DFT results

formula & system & method & remark & change in the ferromagnetic slab's spin moment on coating [μB per molecule] \\
\hline
pristine (0001) facet of Co & ordered monolayer of the carboxylic acid C12H24O3 (R-COOH → RCOO* + ½ H2, R = 11-hydroxyundecyl), 5.44 molecules per nm², 2 per cell & optB88-vdW on rev-vdW-DF2 geometries & not checked against measurements; uncertain by about 0.2 μB & -0.1 \\
pristine (111) facet of Ni & ordered monolayer of the sulfonic acid C12H26O3S (R-SO3H → RSO3* + ½ H2, R = dodecyl), 3.21 molecules per nm², 1 per cell & optB88-vdW on rev-vdW-DF2 geometries & not checked against measurements; uncertain by about 0.2 μB & 0.1 \\